Computed values

Task: estimate the r2SCAN result for oxygen vacancy with incorporated hydrogen near the interface between amorphous HfO2 and the amorphous In3GaZn2O8 beneath it (a-In3GaZn2O8 side of interface 1, d = 6.4 Å) (remark: one site in one model; a lower structure may be missing; the passivant doesn't stay bonded at the defect; a nearby site is lower; a lower state of another sort isn't counted; not checked against measurements).
Answer: reaction energy of passivation with H2 as the atomic reservoir, EF at midgap of amorphous In3GaZn2O8 (negative if exothermic) -1.04 eV